Simulation summary

Crystal, Symmetry, Method, Result
monoclinic C4H2N4S4, C2/c, r²SCAN+rVV10, me* (2° from [100]) 2.1 m_e; electron effective mass along [010] 10 m_e; electron effective mass at 2° from c* 22 m_e
rhombohedral SnP3, R-3m, r²SCAN, optical absorption per unit volume of a small spherical particle in water between 400 and 700 nm 9.5 μm²/μm³; optical absorption per unit volume of a small spherical particle in water between 700 and 1350 nm 7.1 μm²/μm³
monoclinic NaZnZr2F11, C2/m, r²SCAN, sodium electric field gradient (Vzz) 1.83 ×10²¹ V/m²; EFG asymmetry parameter η at the Na site 0.12; magnitude of e²qQ/h at the Na site 4.60 MHz; highest zero-field quadrupole resonance frequency of the Na nuclei 2.30 MHz; zinc electric field gradient (Vzz) 1.25 ×10²¹ V/m²; EFG asymmetry parameter η at the Zn site 0.34
triclinic C12H18N2Zn, P-1, r²SCAN+rVV10, H–C nearest-neighbor distance 1.08 Å; N–C nearest-neighbor distance 1.30 Å; dNN(C–C) 1.39 Å; Zn–C nearest-neighbor distance 1.98 Å
monoclinic CaVF6, C2/m, r²SCAN+U, mean Bader charge on calcium atoms 1.73 e; mean Bader charge on vanadium atoms 2.48 e; mean Bader charge on fluorine atoms -0.70 e
β-Ti6Sn5, -, r²SCAN, Fermi-level DOS projected onto Ti 3d orbitals (per eV per Ti atom) 0.99; Fermi-level DOS projected onto Sn 5s orbitals (per eV per Sn atom) 0.008; Fermi-level DOS projected onto Sn 5p orbitals (per eV per Sn atom) 0.16
tetragonal SrPd2SbAs, I4/mmm, r²SCAN, Pd–As nearest-neighbor distance 2.53 Å; Pd–Sb nearest-neighbor distance 2.66 Å; Sr–As nearest-neighbor distance 3.41 Å
Fe2Ni, Cmcm, r²SCAN, electronic density of states at the Fermi level N(EF) 0.41 per eV per atom
monoclinic LuBr2Cl, C2, r²SCAN+rVV10, electron effective mass along [010] 0.68 m_e; me* (4° from [101]) 0.84 m_e; me* (6° from [10−1]) 2.2 m_e
rhombohedral MgPt3O8, R-3m, r²SCAN+rVV10, wavelength of the reflectance dip 620 nm; dip reflectance 16 %
monoclinic Fe3Ni6Ir, P2_1/m, r²SCAN, Fe–Ni nearest-neighbor distance 2.44 Å; dNN(Ni–Ni) 2.49 Å; Ni–Ir nearest-neighbor distance 2.52 Å
tetragonal AlVMoO6, P4_2nm, r²SCAN+U, hole eff. mass (ab plane) 10 m_e; hole effective mass along c 9.0 m_e
monoclinic BiSn4TeSe2, P2/m, r²SCAN+rVV10, plasma energy 4.15 eV; square root of the mean-square Fermi velocity 6.61 ×10⁵ m/s; ρλ 20.5 ×10⁻¹⁶ Ω m²; plasma frequency along the direction where it is lowest 3.97 eV; maximum plasma frequency 4.44 eV; resistivity–mean free path product along the best axis 18.2 ×10⁻¹⁶ Ω m²
YPtSb, F-43m, r²SCAN, valence-band separation Ev1 − Ev2 0.00 eV
Cs3AmSb2O6, P-3m1, r²SCAN, electron DOS effective mass 2.3 m_e; effective density of states in the conduction band at room temperature 8.8e+19 cm⁻³; energy offset of the next same-spin conduction band 1.20 eV; energy separation to the opposite-spin conduction band minimum 1.28 eV; hole effective mass mp* 12 m_e; DOS effective mass m*_DOS (holes) 10 m_e
Rb3Y3PuTe8, R-3m, r²SCAN+rVV10, magnitude of the Pu spin magnetic moment with spin-orbit coupling 4.38 μ_B